DFT results

crystal & symmetry & system & method & remark & largest atomic spin magnetic moment [μ_B] & experiment \\
\hline
trigonal RbFeO$_6$I & P312 & - & HSE06 & - & 1.876 & - \\
GdSI & - & 2D sheet & optPBE-vdW & - & 6.754 & - \\
CuMoO4-III & P-1 & - & LDA & not the ground state & 0.589 & - \\
rhombohedral H$_3$OBr & R3m & nitrogen at the oxygen position, substituted fraction x = 1/9 & MVS & doubtful: differences from other cells or methods may come from unequal k-meshes, smearings or other settings & 0.614 & - \\
β-Co$_2$As$_2$O$_7$(110) surface & C2/m & film thickness 9.9 Å & r2SCAN+rVV10 & - & 2.664 & - \\
CaTi2O4-type MgAl$_2$O$_4$ & - & tellurium at the aluminum position, substituted fraction x = 1/12 & r²SCAN & doubtful: differences from other cells or methods may come from unequal k-meshes, smearings or other settings & 0.181 & - \\
monoclinic CuC$_4$N$_2$H$_4$Cl$_2$ & C2/m & - & r2SCAN+D3(BJ)-ATM & - & 0.608 & - \\
monoclinic aluminum vanadium oxide (Al$_2$V$_2$O$_7$) & C2/c & (001)-oriented surface, film thickness 14.5 Å & r2SCAN+D3(BJ)-ATM & - & 0.935 & - \\
tetragonal Cs$_2$RhF$_4$Cl$_2$(100) surface & I4/mmm & film thickness 13.8 Å & r²SCAN & - & 0.664 & - \\
BaDy2NiO5 & Immm & (100) surface, 5.6 Å film & PBEsol & - & 4.946 & - \\
monoclinic Ni$_2$Ge$_3$O$_8$(110) surface & C2/m & film thickness 4.9 Å & vdW-DF2 & - & 1.574 & - \\
CsCrI3 & Pbcn & - & HSEsol & - & 3.822 & CsCrI3 (β, Pbcn): ordered moment 3.16 μB (for Cr, 1.2 K, neutron diffraction) \\
rhombohedral barium nickel oxide (Ba$_3$NiO$_4$) & R$\bar{3}$c & - & r²SCAN & - & 1.373 & - \\
orthorhombic HMnNiO$_3$ & Cmc2$_1$ & - & r²SCAN & - & 3.375 & - \\
intermetallic MnAu$_3$ & - & (0001) slab, about 9 Å thick, with platinum in place of the outermost gold & PBEsol & - & 4.182 & - \\
orthorhombic CuSiO$_3$ & Pmma & - & r²SCAN & not the ground state & 0.695 & - \\
cubic perovskite SrFeO$_3$ & - & - & HISS & - & 3.756 & ordered moment 2.7 μB (cubic perovskite, for Fe, spiral order, near-stoichiometric oxygen) \\
tetragonal potassium manganese chloride (KMnCl$_3$) & P4/mbm & - & BLYP & not the ground state & 4.568 & KMnCl3 (α, Pnma): ordered moment 4.6 μB (for Mn) \\
cubic Fe & Fm$\bar{3}$m & - & HSE06 & - & 2.928 & Fe (γ, Fm-3m): ordered moment 0.7 μB (for Fe, neutron diffraction) \\
monoclinic MgMnBi$_2$S$_4$Br$_2$(100) surface & C2/m & film thickness 12.5 Å & PBEsol & not the ground state & 4.161 & - \\
cubic cesium sodium chromium fluoride (Cs$_2$NaCrF$_6$) & Fm$\bar{3}$m & - & PBEsol & - & 2.694 & - \\
monoclinic Ti$_5$V$_3$C$_2$N$_2$(010) surface & Cm & film thickness 6.8 Å & SOGGA & doubtful: differences from other cells or methods may come from unequal k-meshes, smearings or other settings & 0.867 & - \\
tetragonal Tl$_2$MnBrCl$_5$ & I4mm & - & vdW-DF-cx & - & 2.708 & - \\
orthorhombic Rb$_4$Sr$_8$Bi$_4$O$_{19}$F & Fmmm & - & BEEF-vdW & doubtful & 0.024 & - \\